According to PBEsol, MnNb2Rh3 (P4/mmm) (remark: not the ground state; without LO-TO splitting) has a highest optical phonon frequency at Γ of 261 cm^-1.